When La/Ta co-substituted Pca2₁ ZrO<sub>2</sub> (La on 6.25% of cation sites, Ta on 6.25% of cation sites) (ε<sub>xx</sub> = ε<sub>yy</sub> = +2% referred to the polar phase's (001) plane, this phase's own lowest-energy orientation, one SQS realization, Zr<sub>28</sub>La<sub>2</sub>Ta<sub>2</sub>O<sub>64</sub>) is calculated with HSE06 on r²SCAN+rVV10 geometries (remark: not checked against measurements), the ΔE relative to the polar Pca2_1 film is -10.8 meV per formula unit. When ferroelectric orthorhombic (Pca2_1) HfO<sub>2</sub> with 1.56% uncompensated oxygen vacancies (per O site) (constrained to polar-phase (001) (ε<sub>biaxial</sub> = 0%), own most stable orientation, Hf<sub>32</sub>O<sub>63</sub> per cell) is calculated with LDA (remark: not checked against measurements), the ΔE relative to the polar Pca2_1 film is 0.0 meV per formula unit. We ran PBEsol on the antipolar Pbca phase of Hf<sub>0.5</sub>Zr<sub>0.5</sub>O<sub>2</sub> with Ca substituted on 6.25% of the cation sites and 3.12% of the O sites vacant for charge compensation (ε<sub>xx</sub> = ε<sub>yy</sub> = +2% referred to the polar phase's (111) plane, this phase's own lowest-energy orientation, one SQS realization, Hf<sub>15</sub>Zr<sub>15</sub>Ca<sub>2</sub>O<sub>62</sub>) (remark: not checked against measurements) and found that its ΔE relative to the polar Pca2_1 film is -7.0 meV per formula unit. When HfO<sub>2</sub> with the monoclinic P21/c structure, Be acceptors on 3.12% of the cation sublattice, O-site vacancies (1.56%) providing charge compensation (ε<sub>xx</sub> = ε<sub>yy</sub> = -2% referred to the polar phase's (001) plane, this phase's own lowest-energy orientation, one SQS realization, Hf<sub>31</sub>BeO<sub>63</sub>) is calculated with LDA (remark: not checked against measurements), the ΔE relative to the polar Pca2_1 film is -56.8 meV per formula unit. We ran LDA on ZrO<sub>2</sub> + 12.5 at.% Ce (cation basis), orthorhombic Pbca, antipolar (ε<sub>xx</sub> = ε<sub>yy</sub> = +2% referred to the polar phase's (111) plane, this phase's own lowest-energy orientation, one SQS realization, Zr<sub>28</sub>Ce<sub>4</sub>O<sub>64</sub>) (remark: not checked against measurements) and found that its ΔE relative to the polar Pca2_1 film is 5.4 meV per formula unit. When P42/nmc-phase Hf<sub>0.5</sub>Zr<sub>0.5</sub>O<sub>2</sub> whose cation sites are 12.5% Ga and whose O sites are 3.12% vacant, the vacancies compensating the dopant (ε<sub>xx</sub> = ε<sub>yy</sub> = 0% referred to the polar phase's (111) plane, this phase's own lowest-energy orientation, one SQS realization, Hf<sub>14</sub>Zr<sub>14</sub>Ga<sub>4</sub>O<sub>62</sub>) is calculated with LDA (remark: the same calculation in r2SCAN+rVV10 missed its lab check; the tetragonal cell is distorted, and is tetragonal only on average), the ΔE relative to the polar Pca2_1 film is -37.8 meV per formula unit. We ran HSE06 on r²SCAN+rVV10 geometries on monoclinic (P21/c) HfO2 with Mg on 3.12% of the cation sites and compensating vacancies on 1.56% of the O sites (clamped to the polar phase's (001) plane at +2% biaxial strain, in its own lowest orientation, one quasi-random Hf31MgO63 cell) (remark: not checked against measurements) and found that its ΔE relative to the polar Pca2_1 film is -93.2 meV per formula unit. We ran r2SCAN on Sn-doped t-Hf<sub>0.5</sub>Zr<sub>0.5</sub>O<sub>2</sub> (P42/nmc, 6.25% Sn on cation sites) (ε<sub>xx</sub> = ε<sub>yy</sub> = 0% referred to the polar phase's (111) plane, this phase's own lowest-energy orientation, one SQS realization, Hf<sub>15</sub>Zr<sub>15</sub>Sn<sub>2</sub>O<sub>64</sub>) (remark: the same calculation in r2SCAN+rVV10 missed its lab check) and found that its ΔE relative to the polar Pca2_1 film is 50.3 meV per formula unit.